Computed values

- cubic Fe4MnTi [F-43m], +2.25% shear strain between [001] and [110]: SevenNet-0 (machine-learned potential) energy relative to the unstrained structure 1.284 meV per atom, σ_shear 1.475 GPa